At the HISS level, a Cu_Ir^{0} center in La2Ir2Cu (space group #12) (cell size N_atoms = 30) shows an electronic density of states near the Fermi level (within about 0.4 eV) of 0.458 states/eV per atom.
At the HSE03 level, an O_i^{0} center in TaRh (space group #129) (cell size N_atoms = 32) shows an electronic density of states near the Fermi level (within about 0.4 eV) of 0.646 states/eV per atom.
At the r2SCAN+rVV10 level, Ba2CuGa3Ge4 (space group C222) shows an electronic density of states near the Fermi level (within about 0.4 eV) of 0.279 states/eV per atom.
At the r2SCAN+D3(BJ)-ATM level, Ti12RuSi23 (space group #3) shows an electronic density of states near the Fermi level (within about 0.4 eV) of 0.390 states/eV per atom.
At the LDA level, a V_N^{0} center (site 5 of 5) in Ti5NbCN5 (space group #156) (cell size N_atoms = 48) (remark: doubtful: the k-mesh, or the interpolation on it, may be too coarse) shows an electronic density of states near the Fermi level (within about 0.4 eV) of 0.402 states/eV per atom.
According to r²SCAN, a V_N^{0} center (site 3 of 3) in Ti2CN (space group #156) (cell size N_atoms = 48) has an electronic density of states near the Fermi level (within about 0.4 eV) of 0.295 states/eV per atom.
At the mBEEF level, La2Ag3CuSn4 (space group P-4m2) shows an electronic density of states near the Fermi level (within about 0.4 eV) of 0.367 states/eV per atom.
According to SOGGA, CGeSi3 (space group #44) has an electronic density of states near the Fermi level (within about 0.4 eV) of 0.093 states/eV per atom.
At the r2SCAN+rVV10 level, CoNi2Cu5 (space group #6) shows an electronic density of states near the Fermi level (within about 0.4 eV) of 0.646 states/eV per atom, a spin polarisation of the electronic states near the Fermi level of -49.14 % and a largest on-site spin moment of 2.020 Bohr magnetons.
According to r²SCAN, a V_O^{0} center (site 1 of 2) in Ba3Fe2O5Te (space group #123) (cell size N_atoms = 33) (remark: not the ground state) has an electronic density of states near the Fermi level (within about 0.4 eV) of 0.272 states/eV per atom, a spin polarisation of the electronic states near the Fermi level of -38.20 %, a net spin magnetization integrated over the cell of 25.25 Bohr magnetons and a largest on-site spin moment of 3.692 Bohr magnetons.
According to HISS, a V_Nb^{0} center in Ba3ScNb2O9 (space group #164) (cell size N_atoms = 30) has an electronic density of states near the Fermi level (within about 0.4 eV) of 0.329 states/eV per atom.
At the HSE06 level, trivanadium tetrasulfide (space group #176) shows an electronic density of states near the Fermi level (within about 0.4 eV) of 0.247 states/eV per atom.
According to SCAN+rVV10, NdTlS2 (space group #166) has an electronic density of states near the Fermi level (within about 0.4 eV) of 0.053 states/eV per atom, a spin polarisation of the electronic states near the Fermi level of 98.79 % and a largest on-site spin moment of 2.638 Bohr magnetons.
At the optB88-vdW level, a Si_Al center (5-fold site) in Y3Ag3Al8 (space group #12) (1 out of 16) shows an electronic density of states near the Fermi level (within about 0.4 eV) of 0.381 states/eV per atom.
According to MGGAC, an As_Au^{0} center in LaAuAs (space group #156) (cell size N_atoms = 27) (remark: doubtful: a reported test of magnetic order or of stability may not show what is said of it) has an electronic density of states near the Fermi level (within about 0.4 eV) of 0.381 states/eV per atom.
At the HSE06 level, a Si_Ga center (6-fold site) in Ca3Cu2Ga9 (space group #71) (doped with 2.78% silicon) shows an electronic density of states near the Fermi level (within about 0.4 eV) of 0.217 states/eV per atom.
At the LDA level, MnCr2GeSe6 (space group #146) shows an electronic density of states near the Fermi level (within about 0.4 eV) of 0.365 states/eV per atom, a spin polarisation of the electronic states near the Fermi level of 58.12 % and a largest on-site spin moment of 3.954 Bohr magnetons.
At the LDA level, a neutral Se vacancy (site 1 of 3) in TaW3S2Se6 (space group Pmm2) (24-atom cell) shows an electronic density of states near the Fermi level (within about 0.4 eV) of 0.383 states/eV per atom.
At the PBEsol level, a V_Sn^{0} center (site 1 of 3) in TiFe6Sn6 (space group #191) (cell size N_atoms = 39) (remark: not the ground state) shows an electronic density of states near the Fermi level (within about 0.4 eV) of 0.903 states/eV per atom, a spin polarisation of the electronic states near the Fermi level of -20.79 %, a net spin magnetization integrated over the cell of 37.41 Bohr magnetons and a largest on-site spin moment of 2.162 Bohr magnetons.
At the PBEsol level, LaPtCu4 (space group #216) shows an electronic density of states near the Fermi level (within about 0.4 eV) of 0.450 states/eV per atom.
According to r2SCAN+D3(BJ), La2Cu2O5 (space group #55) has an electronic density of states near the Fermi level (within about 0.4 eV) of 0.237 states/eV per atom.
According to PBEsol, an Au_Ag center (site 6 of 6) in Ag2Cu (space group #156) (1 out of 24) has an electronic density of states near the Fermi level (within about 0.4 eV) of 0.272 states/eV per atom.
According to MVS, Ag substituting for Au in AuCu2 (space group I4/mmm) (6.25% Ag) has an electronic density of states near the Fermi level (within about 0.4 eV) of 0.293 states/eV per atom.
According to HSE06, Sn substituting for V in VW2 (space group I4/mmm) (1 in 9) has an electronic density of states near the Fermi level (within about 0.4 eV) of 0.460 states/eV per atom.
According to r2SCAN+SOC, La2Cr2CSi2 (space group #139) has an electronic density of states near the Fermi level (within about 0.4 eV) of 0.743 states/eV per atom.
According to r2SCAN+SOC, a Te_Cl center in Rb2NbCl6 (space group #225) (1 out of 24) has an electronic density of states near the Fermi level (within about 0.4 eV) of 0.691 states/eV per atom.
At the r²SCAN level, rhombohedral perovskite LaNiO3 shows an electronic density of states near the Fermi level (within about 0.4 eV) of 0.116 states/eV per atom, a spin polarisation of the electronic states near the Fermi level of 92.81 % and a largest on-site spin moment of 1.006 Bohr magnetons.
According to N12, palladium diselenide (space group #205) has an electronic density of states near the Fermi level (within about 0.4 eV) of 0.563 states/eV per atom.
According to HSE06, a V_Ge^{0} center (site 2 of 4) in calcium digermanide (space group #164) (cell size N_atoms = 36) has an electronic density of states near the Fermi level (within about 0.4 eV) of 0.154 states/eV per atom.
At the PBEsol level, a V_Ru^{0} center (site 2 of 2) in Ru2CoNiAl4 (space group #123) (cell size N_atoms = 32) (remark: doubtful: the average over energy may be far from the value at the Fermi level itself, and can even change the other way) shows an electronic density of states near the Fermi level (within about 0.4 eV) of 0.339 states/eV per atom.
At the GAM level, a Mg_Au^{0} center in MgScAu2 (space group #225) (cell size N_atoms = 64) shows an electronic density of states near the Fermi level (within about 0.4 eV) of 0.596 states/eV per atom.
According to r²SCAN, a neutral Hf vacancy (site 2 of 3) in Hf3NbCN2 (space group Imm2) (35-atom cell) has an electronic density of states near the Fermi level (within about 0.4 eV) of 0.411 states/eV per atom.